Calculated properties

HSE06 predicts that Bi2InO6Sc in R3, no. 146 has a calculated minimum direct band gap of 4.40 eV, a calculated band-gap energy (incl. SOC) of 3.75 eV and a calculated min. direct gap (incl. SOC) of 3.95 eV.
r2SCAN+rVV10 predicts that BaBiCa in P4/nmm, no. 129 has a plasma frequency of 1.18 eV, a r.m.s. Fermi speed of 2.50 ×10⁵ m/s, a resistivity–mean free path product (ρλ) of 109 ×10⁻¹⁶ Ω m², a smallest principal plasma frequency of 1.17 eV, a maximum plasma energy ħω_p of 1.21 eV and a product of resistivity and electron mean free path along the most favourable axis of 106 ×10⁻¹⁶ Ω m².
r²SCAN predicts that Au2CaSi in Cmcm, no. 63 has an atomic volume of 19 A^3/atom.
r2SCAN+rVV10 gives As2BeCs2K2 in R-3m, no. 166 an electron effective mass m_n* (density of states) of 0.35 m_0, a CB effective density of states at 300 K of 5.2e+18 per cm³, a CB1–CB2 separation of 1.19 eV, a hole eff. mass of 2.8 m_0, a valence band DOS mass of 5.6 m_0 and a hole effective density of states (Nv) at 300 K of 3.4e+20 per cm³.
r²SCAN gives BaIn6Pt4 in P-6m2, no. 187 a formation energy from the elements of -0.7 eV/atom.
r²SCAN gives Sr2GaIrO6 in C2/m an atomic volume of 12 A^3/atom.
r²SCAN gives Mg3Pd3Au2 in Pmmm a rigidity modulus of 50.8 GPa, a modulus of elasticity in tension of 133 GPa, a transverse contraction ratio of 0.31, a ρ of 10.1 g/cm3, a bulk modulus of 119 GPa and an A^U of 0.67.
r²SCAN predicts that Au2SnY in Fm-3m, no. 225 has a CIELAB lightness of 86, an a* of 0.00, a CIELAB yellow-blue coordinate b* of 9 and a CIE 1976 a,b chroma of 9.
r²SCAN predicts that Ba2Ga3Pd2 in C2/m, no. 12 has an elastic constant C46 of 3.1 GPa.
r2SCAN+rVV10 gives As2PdSr2 in C2/m, no. 12 a D(E_F) of 0.43 per eV per atom.
r²SCAN predicts that Al5Ga3 in Cmmm, no. 65 has an imaginary part of the dielectric constant due to interband transitions at 3 eV of 5.2 and an imaginary part of the dielectric constant due to interband transitions at 5 eV of 1.0.
r²SCAN predicts that B2InMg2Rh5 in P4/mbm, no. 127 has a formation energy from the elements of -0.6 eV/atom.
HSE06 gives BaCl6KSc in P-31c, no. 163 a calculated energy gap of 5.6 eV.
r²SCAN gives Ga3OZr5 in P63/mcm, no. 193 a calculated energy gap of 0.0 eV.
r²SCAN predicts that Be13Dy in Fm-3c, no. 226 has a real dielectric function ε_1(633 nm) of 3.5 and an imaginary part of the relative permittivity at 633 nm of 17.
r2SCAN+U gives AgMnO4Pd in Imma, no. 74 an elastic constant C11 of 192 GPa, an elastic constant C12 of 101 GPa, an elastic constant C13 of 120 GPa, an elastic constant C22 of 234 GPa, an elastic constant C23 of 140 GPa and an elastic constant C33 of 200 GPa.
r²SCAN predicts that IrRhW2 in Pmm2, no. 25 has an imaginary part of the dielectric constant due to interband transitions at 3 eV of 28 and an imaginary part of the dielectric constant due to interband transitions at 5 eV of 16.
r2SCAN+rVV10 gives TiV2Te6 in C2/m a bulk resistivity times mean free path along the axis where the product is largest of 63.2 ×10⁻¹⁶ Ω m² and a spin polarization of the current of -56 %.
r²SCAN predicts that IrPtRh in I4mm, no. 107 has an unscreened Drude plasma energy of 8.13 eV, a smallest eigenvalue of the unscreened plasma frequency tensor of 7.60 eV, a plasmonic quality factor −ε_1/ε_2 at 633 nm of 0.83, a percentage of solar radiation absorbed by an opaque slab of 19 %, a fraction of daylight transmitted by a 10-nm-thick film of 10 % and a spectral extent of optical hyperbolicity of 0.00 eV.
r2SCAN+rVV10 gives Cl6CsInNb in C2/c, no. 15 a total magnetic moment per atom of 0.1 Bohr magnetons per atom.
r²SCAN predicts that Sc4PtCu3 in R-3m has an unscreened Drude plasma energy of 4.49 eV, a lowest-energy plasmon of 12.98 eV, a plasmonic quality factor −ε_1/ε_2 at 633 nm of 0.62, a percentage of solar radiation absorbed by an opaque slab of 40 %, a fraction of daylight transmitted by a 10-nm-thick film of 55 % and a spectral extent of optical hyperbolicity of 0.00 eV.
r²SCAN predicts that HfIr2LaSc in I-4m2, no. 119 has a Sc quadrupolar coupling constant C_Q (absolute value) of 13.3 MHz, a highest zero-field quadrupole resonance frequency of the Sc nuclei of 2.85 MHz, an EFG V_zz (Hf) of 10.8 ×10²¹ V/m², a Hf quadrupolar asymmetry parameter η_Q of 0.00, a Hf quadrupolar coupling constant C_Q (absolute value) of 883 MHz and a highest zero-field quadrupole resonance frequency of the Hf nuclei of 189 MHz.
r²SCAN predicts that FrY2CuS4 in Cmcm has a formation energy relative to the convex hull of 0.0 meV/atom, a ρ of 4.97 g/cm3 and a formation energy with SOC of -1.867 eV/atom.
r2SCAN+rVV10 gives VBSe3 in R-3 a D(E_F) of 0.47 per eV per atom.